GaAlO3 in Pna21
functional: Boltzmann equation in the hybrid HSE06
fraction of the lattice thermal conductivity due to wave-like tunneling at 300 K with the HSE06 hybrid functional: 18.74 %
highest-to-lowest directional ratio of lattice thermal conductivity κ_l at 300 K obtained by solving the BTE with HSE06: 1.22
HSE06 Boltzmann-transport lattice thermal conductivity κ_l along the poorest-conducting direction at 300 K: 3.72 W/(m K)
mean relative phonon linewidth at 300 K (HSE06): 1.9 %
average lattice thermal conductivity at 300 K from the Boltzmann transport equation (HSE06): 4.10 W/(m K)

Na4CuO3 in No. 9
functional: Boltzmann equation in the hybrid HSE06
fraction of the lattice thermal conductivity due to wave-like tunneling at 300 K with the HSE06 hybrid functional: 46.7 %
mean relative phonon linewidth at 300 K (HSE06): 6.7 %

Mg2AsN3 in No. 36
functional: Boltzmann equation in the hybrid HSE06
fraction of the lattice thermal conductivity due to wave-like tunneling at 300 K with the HSE06 hybrid functional: 0.64 %
highest-to-lowest directional ratio of lattice thermal conductivity κ_l at 300 K obtained by solving the BTE with HSE06: 1.26
HSE06 Boltzmann-transport lattice thermal conductivity κ_l along the poorest-conducting direction at 300 K: 40.41 W/(m K)
mean relative phonon linewidth at 300 K (HSE06): 0.6 %
average lattice thermal conductivity at 300 K from the Boltzmann transport equation (HSE06): 44.51 W/(m K)

CaWO4 in No. 88
functional: Boltzmann equation in the hybrid HSE06
fraction of the lattice thermal conductivity due to wave-like tunneling at 300 K with the HSE06 hybrid functional: 14.64 %
highest-to-lowest directional ratio of lattice thermal conductivity κ_l at 300 K obtained by solving the BTE with HSE06: 1.05
HSE06 Boltzmann-transport lattice thermal conductivity κ_l along the poorest-conducting direction at 300 K: 2.30 W/(m K)
mean relative phonon linewidth at 300 K (HSE06): 3.2 %
average lattice thermal conductivity at 300 K from the Boltzmann transport equation (HSE06): 2.37 W/(m K)
lab value: thermal conductivity = 4.6 W/(m K) (single crystal)

AgIn3As2Te2 in No. 115
functional: Boltzmann equation in the hybrid HSE06
fraction of the lattice thermal conductivity due to wave-like tunneling at 300 K with the HSE06 hybrid functional: 2.42 %
mean relative phonon linewidth at 300 K (HSE06): 2.4 %

In4SnO8 in C2/m
functional: Boltzmann equation in the hybrid HSE06
fraction of the lattice thermal conductivity due to wave-like tunneling at 300 K with the HSE06 hybrid functional: 2.87 %
highest-to-lowest directional ratio of lattice thermal conductivity κ_l at 300 K obtained by solving the BTE with HSE06: 3.00
HSE06 Boltzmann-transport lattice thermal conductivity κ_l along the poorest-conducting direction at 300 K: 5.10 W/(m K)
mean relative phonon linewidth at 300 K (HSE06): 1.6 %
average lattice thermal conductivity at 300 K from the Boltzmann transport equation (HSE06): 9.08 W/(m K)